Computed values

cubic ruthenium (space group Fm-3m, cubic), uniaxial tension along [111] superimposed on a constant hydrostatic pressure of 4 GPa, other stress components relaxed, stress and strain relative to the hydrostatic state
functional: r2SCAN
remark: past the first instability in r2SCAN
length of the most stretched Ru–Ru bond at 20% tensile strain: 3.011 Å
length of the most stretched Ru–Ru bond at 22.5% tensile strain: 3.056 Å
length of the most stretched Ru–Ru bond at 25% tensile strain: 3.101 Å